At the DFT-PBEsol level, SrLaZn2Sb2 (space group P-3m1) shows a C33 of 66.76 GPa, a C44 of 40.63 GPa, a direction-averaged Drude plasma frequency of 3.242 eV, an in-plane Drude plasma frequency of 3.169 eV, a bulk resistivity × MFP, directional mean of 21.95 10⁻¹⁶ Ω m² and a bulk resistivity × MFP, basal plane of 24.13 10⁻¹⁶ Ω m².
According to DFT (LDA), LiBaAs (space group P-6m2) has a C33 of 85.99 GPa, a C44 of 19.84 GPa, a polycrystalline Poisson's ratio ν (Hill average) of 0.237, a vL (polycrystal) of 3.985 km s⁻¹, a S-wave velocity of the polycrystalline material of 2.340 km s⁻¹ and a Debye temperature ΘD from the average sound velocity of 262.4 K.
According to DFT-PBEsol, Ir2Cu2Pt (space group C2/m) (remark: doubtful: it relaxed to a cell whose proportions differ from the given one's by over 8%) has a C33 of 423.4 GPa, a C44 of 83.70 GPa, a polycrystalline Poisson's ratio ν (Hill average) of 0.310, a vL (polycrystal) of 4.916 km s⁻¹, a S-wave velocity of the polycrystalline material of 2.580 km s⁻¹ and a Debye temperature ΘD from the average sound velocity of 362.0 K.
At the DFT-HSE06 level, Ta6CN2 (space group P-31m) shows a C33 of 524.1 GPa, a C44 of 172.2 GPa, a polycrystalline Poisson's ratio ν (Hill average) of 0.290, a vL (polycrystal) of 5.673 km s⁻¹, a S-wave velocity of the polycrystalline material of 3.083 km s⁻¹ and a Debye temperature ΘD from the average sound velocity of 431.6 K.
According to DFT-PBEsol, LaZnSi (space group P63/mmc) has a C33 of 122.8 GPa, a C44 of 63.94 GPa, a polycrystalline Poisson's ratio ν (Hill average) of 0.205, a vL (polycrystal) of 5.302 km s⁻¹, a S-wave velocity of the polycrystalline material of 3.228 km s⁻¹ and a Debye temperature ΘD from the average sound velocity of 380.5 K.
At the DFT-PBEsol level, In4BAs4Sb (space group R3m) shows a C33 of 121.2 GPa, a C44 of 22.74 GPa, a polycrystalline Poisson's ratio ν (Hill average) of 0.329, a calculated Vickers hardness (empirical relation) of 3.293 GPa, a vL (polycrystal) of 3.914 km s⁻¹ and a S-wave velocity of the polycrystalline material of 1.975 km s⁻¹.
At the DFT-HSE06 level, La3AuIn2 (space group P4/mmm) shows a C33 of 86.85 GPa, a C44 of 31.17 GPa, a polycrystalline Poisson's ratio ν (Hill average) of 0.293, a vL (polycrystal) of 3.330 km s⁻¹, a S-wave velocity of the polycrystalline material of 1.801 km s⁻¹ and a Debye temperature ΘD from the average sound velocity of 193.5 K.
At the DFT-PBEsol level, La3YAl8 (space group P3m1) shows a C33 of 114.8 GPa, a C44 of 51.06 GPa, a polycrystalline Poisson's ratio ν (Hill average) of 0.222, a vL (polycrystal) of 5.452 km s⁻¹, a S-wave velocity of the polycrystalline material of 3.259 km s⁻¹ and a Debye temperature ΘD from the average sound velocity of 386.7 K.
According to DFT-PBEsol, BaIn4GeSi2 (space group P4/mmm) has a C33 of 72.01 GPa, a C44 of 3.36 GPa and a polycrystalline Poisson's ratio ν (Hill average) of 0.422.
At the DFT-PBEsol level, silver zinc phosphate (space group I-4) shows a C33 of 90.30 GPa, a C44 of 21.51 GPa, a polycrystalline Poisson's ratio ν (Hill average) of 0.399, a vL (polycrystal) of 4.809 km s⁻¹, a S-wave velocity of the polycrystalline material of 1.968 km s⁻¹ and a Debye temperature ΘD from the average sound velocity of 275.1 K.
At the DFT-PBEsol level, CaAuSi (space group P4/nmm) shows a C33 of 104.1 GPa, a C44 of 36.36 GPa, a direction-averaged Drude plasma frequency of 3.848 eV, an in-plane Drude plasma frequency of 4.223 eV, a bare c-axis plasma frequency ωp,c of 2.959 eV and a bulk resistivity × MFP, directional mean of 16.32 10⁻¹⁶ Ω m².
At the PBE0 level, KLuO2 (space group P63/mmc) shows a C33 of 165.1 GPa, a C44 of 32.80 GPa, a polycrystalline Poisson's ratio ν (Hill average) of 0.249, a vL (polycrystal) of 5.001 km s⁻¹, a S-wave velocity of the polycrystalline material of 2.891 km s⁻¹ and a Debye temperature ΘD from the average sound velocity of 384.4 K.
According to DFT-PBEsol, Ti5VAl2C4 (space group P-3m1) has a C33 of 311.4 GPa, a C44 of 134.8 GPa, a polycrystalline Poisson's ratio ν (Hill average) of 0.185, a vL (polycrystal) of 8.918 km s⁻¹, a S-wave velocity of the polycrystalline material of 5.544 km s⁻¹ and a Debye temperature ΘD from the average sound velocity of 791.5 K.
According to DFT-PBEsol, BaSr2Hf3O9 (space group P4/mmm) has a C33 of 356.9 GPa, a C44 of 82.53 GPa, a polycrystalline Poisson's ratio ν (Hill average) of 0.249, a vL (polycrystal) of 6.263 km s⁻¹, a S-wave velocity of the polycrystalline material of 3.620 km s⁻¹ and a Debye temperature ΘD from the average sound velocity of 496.2 K.
At the DFT-PBEsol level, MgAs2 (space group I4122) shows a C33 of 85.70 GPa, a C44 of 22.49 GPa, a maximum zone-centre phonon frequency ω_max of the modelled cell of 295.9 cm^-1 and a polycrystalline Poisson's ratio ν (Hill average) of 0.324.
According to DFT-PBEsol, LaTaSi3 (space group P63/mmc) has a C33 of 230.6 GPa, a C44 of 85.81 GPa, a polycrystalline Poisson's ratio ν (Hill average) of 0.228, a vL (polycrystal) of 5.856 km s⁻¹, a S-wave velocity of the polycrystalline material of 3.478 km s⁻¹ and a Debye temperature ΘD from the average sound velocity of 430.5 K.
At the DFT-PBEsol level, yttrium orthotantalate (space group I41/amd) shows a C33 of 264.4 GPa, a C44 of 29.36 GPa, a polycrystalline Poisson's ratio ν (Hill average) of 0.359, a vL (polycrystal) of 5.508 km s⁻¹, a S-wave velocity of the polycrystalline material of 2.581 km s⁻¹ and a Debye temperature ΘD from the average sound velocity of 355.1 K.
According to DFT-PBEsol, SnSi3 (space group P-6m2) has a C33 of 167.4 GPa, a C44 of 36.09 GPa, a polycrystalline Poisson's ratio ν (Hill average) of 0.273, a calculated Vickers hardness (empirical relation) of 5.939 GPa, a vL (polycrystal) of 5.893 km s⁻¹ and a S-wave velocity of the polycrystalline material of 3.292 km s⁻¹.
At the DFT-PBEsol level, ZrCuGa (space group P-6m2) shows a C33 of 187.8 GPa, a C44 of 100.2 GPa, a direction-averaged Drude plasma frequency of 2.626 eV, an in-plane Drude plasma frequency of 2.904 eV, a bare c-axis plasma frequency ωp,c of 1.954 eV and a bulk resistivity × MFP, directional mean of 29.96 10⁻¹⁶ Ω m².
At the DFT-PBEsol level, Ti2NbN3 (space group I4/mmm) shows a C33 of 673.1 GPa, a C44 of 142.0 GPa, a polycrystalline Poisson's ratio ν (Hill average) of 0.252, a vL (polycrystal) of 9.222 km s⁻¹, a S-wave velocity of the polycrystalline material of 5.310 km s⁻¹ and a Debye temperature ΘD from the average sound velocity of 821.8 K.
According to DFT-PBEsol, TiVPd2Si4 (space group P4/mmm) has a C33 of 198.4 GPa, a C44 of 27.65 GPa, a polycrystalline Poisson's ratio ν (Hill average) of 0.427, a vL (polycrystal) of 5.637 km s⁻¹, a S-wave velocity of the polycrystalline material of 2.012 km s⁻¹ and a Debye temperature ΘD from the average sound velocity of 286.1 K.
At the rVV10 level, Sn2NbTe2 (space group I4/mmm) shows a C33 of 56.01 GPa, a C44 of 11.70 GPa and a polycrystalline Poisson's ratio ν (Hill average) of 0.275.
According to DFT-PBEsol, Ag2MgGeTe4 (space group I-4) has a C33 of 55.67 GPa, a C44 of 18.36 GPa, a polycrystalline Poisson's ratio ν (Hill average) of 0.361, a vL (polycrystal) of 3.375 km s⁻¹, a S-wave velocity of the polycrystalline material of 1.572 km s⁻¹ and a Debye temperature ΘD from the average sound velocity of 167.7 K.
At the DFT-PBEsol level, ZrCu2Ga2 (space group I4/mmm) shows a C33 of 188.5 GPa, a C44 of 62.15 GPa, a polycrystalline Poisson's ratio ν (Hill average) of 0.342, a vL (polycrystal) of 5.016 km s⁻¹, a S-wave velocity of the polycrystalline material of 2.461 km s⁻¹ and a Debye temperature ΘD from the average sound velocity of 332.8 K.
According to DFT-PBEsol, Mg2Hf2Pd (space group I4/mmm) has a C33 of 90.38 GPa, a C44 of 58.30 GPa, a polycrystalline Poisson's ratio ν (Hill average) of 0.329, a vL (polycrystal) of 3.515 km s⁻¹, a S-wave velocity of the polycrystalline material of 1.776 km s⁻¹ and a Debye temperature ΘD from the average sound velocity of 218.8 K.
According to DFT-PBEsol, Sr2NiAuP2 (space group P-6m2) has a C33 of 104.3 GPa, a C44 of 36.66 GPa, a polycrystalline Poisson's ratio ν (Hill average) of 0.282, a vL (polycrystal) of 4.527 km s⁻¹, a S-wave velocity of the polycrystalline material of 2.496 km s⁻¹ and a Debye temperature ΘD from the average sound velocity of 299.9 K.
At the HISS+SOC level, BaAu2Si2 (space group I4/mmm) shows a C33 of 157.5 GPa, a C44 of 67.21 GPa, a polycrystalline Poisson's ratio ν (Hill average) of 0.285, a vL (polycrystal) of 4.061 km s⁻¹, a S-wave velocity of the polycrystalline material of 2.227 km s⁻¹ and a Debye temperature ΘD from the average sound velocity of 268.5 K.
At the DFT-PBEsol level, CaRhGe3 (space group I4mm) shows a C33 of 149.3 GPa, a C44 of 30.50 GPa, a direction-averaged Drude plasma frequency of 4.319 eV, an in-plane Drude plasma frequency of 4.035 eV, a bare c-axis plasma frequency ωp,c of 4.838 eV and a bulk resistivity × MFP, directional mean of 17.50 10⁻¹⁶ Ω m².
According to DFT-PBEsol, YScCTe (space group P63mc) has a C33 of 182.3 GPa, a C44 of 73.03 GPa, a polycrystalline Poisson's ratio ν (Hill average) of 0.254, a vL (polycrystal) of 5.541 km s⁻¹, a S-wave velocity of the polycrystalline material of 3.184 km s⁻¹ and a Debye temperature ΘD from the average sound velocity of 390.6 K.
According to DFT-r2SCAN, TaNb5Ir2 (space group I4/mmm) has a C33 of 333.1 GPa, a C44 of 66.87 GPa, a polycrystalline Poisson's ratio ν (Hill average) of 0.420, a vL (polycrystal) of 4.673 km s⁻¹, a S-wave velocity of the polycrystalline material of 1.732 km s⁻¹ and a Debye temperature ΘD from the average sound velocity of 227.4 K.
According to DFT-PBEsol, Ta3V2 (space group I4/mmm) has a C33 of 288.2 GPa, a C44 of 48.12 GPa, a polycrystalline Poisson's ratio ν (Hill average) of 0.381, a vL (polycrystal) of 4.476 km s⁻¹, a S-wave velocity of the polycrystalline material of 1.965 km s⁻¹ and a Debye temperature ΘD from the average sound velocity of 263.1 K.
At the DFT-PBEsol level, CaScGa (space group P4/nmm) shows a C33 of 66.38 GPa, a C44 of 19.57 GPa, a direction-averaged Drude plasma frequency of 2.044 eV, an in-plane Drude plasma frequency of 2.138 eV, a bare c-axis plasma frequency ωp,c of 1.842 eV and a bulk resistivity × MFP, directional mean of 36.41 10⁻¹⁶ Ω m².